DFT results

- ordered In₀.₅Al₁.₅NAs (Cm), under 3 GPa: OFR2 volume 16.5 Å³ per atom
- RhPtAgAl (F4̄3m), under 15 GPa: PET-MAD-S 1.6 (machine-learned potential) volume 14.1 Å³ per atom